Calculated properties

At the r2SCAN level, the (210) surface of KNa9In2O8 (Pnma) shows a γ_surf of 0.7 J/m². At the r2SCAN level, Nb3N4 (Pm-3m) shows a shear modulus μ of 193 GPa and a Young's modulus of 480 GPa. According to Ziman's formula (on r2SCAN's electron-phonon coupling, with PBEsol's spin-orbit correction), ScPd2Au (No. 123) (spin-orbit: if heavy) has a temperature coefficient of the phonon-limited resistivity at 300 K (r2SCAN, with any spin-orbit correction) of 0.354 % per K. According to r2SCAN, BaGa2Si4(031) (No. 70) has an electron work function of 3.8 eV. According to r2SCAN+rVV10, BiSiSe2(01-18) (No. 166) has a γ_surf of 0.3 J/m². According to r2SCAN, Pr2RuCd4 (No. 129) has a mass density of 8.50 g/cc, a ΔE vs. competing phases of 65 meV/atom and an electronic density of states at the Fermi level N(EF) of 0.14 per eV per atom. According to r2SCAN, zinc nitride fluoride (Zn2NF) (No. 33) has a magnetic moment of 0.0 μ_B/atom. At the Meep, on r2SCAN+rVV10 with the gap of HSE06 level, zinc-blende manganese(II) telluride shows a polarization extinction ratio (PER) of the wire grid at 193 nm of 36.1 dB and a wire-grid transmittance T at λ = 193 nm of 25 %. According to r2SCANh, Cs7Li4TlTa4O16 (No. 1) has a static relative permittivity of 10. According to r2SCAN, Ag8SF6 (No. 148) has a mass density of 7.02 g/cc, a ΔE vs. competing phases of 11 meV/atom and a cohesive energy of 3.05 eV/atom. According to r2SCAN+rVV10, Zn2AuInTe4 (I-4) (temperature: 300) has a lattice thermal conductivity κL in the c direction at 300 K from the phonon BTE with the r2SCAN functional of 0.88 W/m·K. According to r2SCAN, Ra2YBiO6(100) (No. 225) has a γ_surf of 1.0 J/m². According to r2SCAN, PaGe (No. 12) has an average volume per atom of 23 Å3/atom. According to r2SCAN, Mg3NbN3F (No. 160) has an E_f of -1.5 eV/atom. At the r2SCAN level, the (110) surface of Fe3Pd (Fm-3m) shows an electron work function of 4.7 eV. At the r2SCAN level, BiScTe2 (No. 166) shows an average volume per atom of 30 Å3/atom.